Simulation summary

GGA-PBEsol gives substitutional iodine on the selenium site (I_Se) (site 2 of 8) in ordered Cd0.625Hg0.25Zn0.125Se [Cm, no. 8] (6.25% I-doped) a lattice constant a of 15.92 Å, a lattice constant b of 4.306 Å, a lattice constant c of 14.92 Å, a mean distance from the doped site to its 4 nearest neighbours of 3.016 Å and a change in volume per atom of 2.628 %.